Calculated properties

formula	symmetry	case	theory	E(ε) − E(0) [meV atom⁻¹]	longitudinal stress in uniaxial tension (+) or compression (−) [GPa]
strontium hafnate	P4/mbm	-0.75% uniaxial strain along [110]	CHGNet 0.3.0+D3(BJ) (machine-learned potential)	0.631	-1.900